Calculated properties

pristine (001) facet of m-ZrO₂, surface Zr atom (bonded to 6 O; 1.1 Å below the surface's top heavy atom; one of 4 alike) by r²SCAN ΔSCF on r²SCAN+rVV10 geometries (remark: its lab check passed, but had no case like this; the surface is metastable, as it has a lower form; less sure for a transition metal in a compound) => core-level Zr 3d5/2 binding-energy shift (relative to the substrate's own line) -0.14 eV, initial-state part of the Zr 3d5/2 shift (relative to the substrate's own line) -0.33 eV, final-state (screening) part of the Zr 3d5/2 shift (relative to the substrate's own line) 0.19 eV